Calculated properties

InAl5P6 (C222), neutral antisite In on the P sublattice (next to 4 Al), 24 atoms per supercell by DFT-r2SCAN (remark: doubtful: the moment doesn't fit the electron count, so bands are partly filled on this k-mesh) -> total spin moment per cell 0.661 μ_B, maximum site-projected spin moment 0.136 μ_B
ditantalum pentoxide (Ta2O5) (Cmmm), Pd on the Ta site, on 1 of 8 sublattice sites by DFT-r2SCAN -> total spin moment per cell 1 μ_B, maximum site-projected spin moment 0.282 μ_B
InAl6P4As3 (R3m), neutral As monovacancy (site 3 of 3), 42 atoms per supercell by N12 (remark: doubtful: the moment doesn't fit the electron count, so bands are partly filled on this k-mesh) -> total spin moment per cell 0.581 μ_B, maximum site-projected spin moment 0.029 μ_B
wurtsalt ZnZrN2 (P3m1), Ge on the N site (6-fold site), on 1 of 18 sublattice sites by AM05 -> total spin moment per cell 0.999 μ_B, maximum site-projected spin moment 0.264 μ_B
In7P6As (R3m), Pb on the In site (site 2 of 7), on 1 of 21 sublattice sites by DFT (LDA) (remark: doubtful) -> total spin moment per cell 0.037 μ_B, maximum site-projected spin moment 0.008 μ_B
SrLaFeSnO6 (Pc), neutral antisite Sn on the Sr sublattice, 40 atoms per supercell by DFT-PBEsol (remark: not the ground state) -> total spin moment per cell 20 μ_B, maximum site-projected spin moment 3.871 μ_B
In5Al3As8 (R3m), Sn on the Al site (site 1 of 3), on 1 of 9 sublattice sites by N12 (remark: doubtful) -> total spin moment per cell 0.372 μ_B, maximum site-projected spin moment 0.053 μ_B
Ba2SrTi3O9 (Cmm2), neutral O monovacancy (site 2 of 4), 30 atoms per supercell by DFT-r2SCAN (remark: doubtful: the moment doesn't fit the electron count, so bands are partly filled on this k-mesh) -> total spin moment per cell 1.654 μ_B, maximum site-projected spin moment 0.198 μ_B
LiLa2FeO6 (R-3), In substituting for Fe, 1 in 4 by r²SCAN+rVV10 (remark: not the ground state) -> total spin moment per cell 7 μ_B, maximum site-projected spin moment 2.465 μ_B
NaBaIrH6 (F-43m), neutral Ba vacancy, 72-atom cell by DFT-HSE06 -> total spin moment per cell 2 μ_B
Ga2Al6As5Sb3 (Cm), neutral As monovacancy (site 3 of 5), 32 atoms per supercell by DFT-HSE06 (remark: doubtful) -> total spin moment per cell 0.000 μ_B, maximum site-projected spin moment 0.000 μ_B
InAl5Sb6 (P3m1), Ge substituting for In, 1 in 4 by DFT-PBEsol (remark: doubtful: the moment doesn't fit the electron count, so bands are partly filled on this k-mesh) -> total spin moment per cell 0.555 μ_B, maximum site-projected spin moment 0.070 μ_B